Calculated properties

[GGA-PBEsol] Hf₃TiO₈ (P4̄m2): average volume per atom = 10.6 Å^3/atom
[DFT-LDA] PbSrHf₂O₆ (Fm3̄m): bulk modulus = 191 GPa